First-principles data

γ-P3N5 (Imm2), -3.6% biaxial strain in the (001) plane, other dimensions held
functional: DFT-LDA
remark: without LO-TO splitting
ω_max(Γ): 1214 cm^-1

Sc2InAlN4 (Pmmm)
functional: DFT (PBEsol)
remark: without LO-TO splitting
ω_max(Γ): 651 cm^-1

AsInNi2O6 (R3), in the unit cell of InSbNi2O6
functional: CHGNet 0.3.0 (machine-learned potential)
remark: without LO-TO splitting
ω_max(Γ): 603 cm^-1

ClCuPSb (P3m1)
functional: DFT-LDA
remark: without LO-TO splitting
ω_max(Γ): 323 cm^-1